Task: estimate the HSE06 result for In$_2$Ga$_3$P$_2$Sb$_3$ [Cm].
Answer: average volume per atom 27.3 Å³/atom

Q: What does r²SCAN give for a neutral tin-on-gold antisite ($\mathrm{Sn_{Au}}$) (11-fold site) in intermetallic Ca$_2$Au$_3$Sn$_2$ [C2/m] (42-atom cell, from the pure elements) (remark: doubtful)?
A: The defect formation energy is 1.09 eV.

Q: What does r²SCAN give for Re substituting for Ge in beta-Ge3N4 [P63/m] (1 in 18)?
A: The total spin moment m$_s$ of the cell is 1 Bohr magnetons.

Task: estimate the r²SCAN+D3(BJ) result for intermetallic Mo$_3$IrPt$_2$(100) surface [P2/m] (4.9 Å film).
Answer: specific surface energy 2.89 J/m2

Task: estimate the r²SCAN result for the (010) surface of Sr2Bi2O2Se3 [C2/m] (6.1 Å film).
Answer: average nearest-neighbour interatomic distance 2.410 angstrom, height difference between the highest and lowest nuclei in the film 4.637 angstrom and smallest interatomic separation 2.032 angstrom

Q: What does PBEsol give for a neutral nitrogen vacancy ($\mathrm{Vac_{N}}$) (site 4 of 4) in Zr$_4$VCN$_4$ [P1] (30-atom cell)?
A: The near-Fermi-level density of states (DOS, window half-width ≈ 0.4 eV) is 0.409 states/eV per atom.

Task: estimate the r²SCAN result for a substitutional aluminum impurity at the silicon site ($\mathrm{Al_{Si}}$) (site 2 of 2) in titanium silicide (Ti$_5$Si$_4$) [P4$_1$2$_1$2] (1 in 16).
Answer: near-Fermi-level density of states (DOS, window half-width ≈ 0.4 eV) 0.623 states/eV per atom

Q: What does mBEEF give for cesium palladium hydride (Cs$_2$PdH$_4$) [P4$_2$/mnm]?
A: The average volume per atom is 25.9 Å³/atom.

Task: estimate the HSE06 result for La8Bi2AsP3Te2 [C2/m].
Answer: formation enthalpy -1.72 eV atom⁻¹

Q: What does MACE-MPA-0 (machine-learned potential) give for intermetallic MgAuIn [F$\bar{4}$3m]?
A: The average volume per atom is 23.4 Å³/atom.

Task: estimate the HSE06 result for a (0001) surface slab of intermetallic CoCu$_4$ (about 10 Å thick ({111} on the underlying cubic axes), with Ag for the outermost Cu).
Answer: theoretical band gap 0.00 eV

Task: estimate the PBEsol result for a (11$\bar{2}$0) surface slab of potassium copper telluride (KCuTe) (about 11 Å thick (on the ordered crystal's own axes)).
Answer: unit cell dimension a 5.049 angstrom, cell parameter along the b axis 7.597 angstrom, average nearest-neighbour interatomic distance 2.748 angstrom and distance between the outermost atomic planes 9.129 angstrom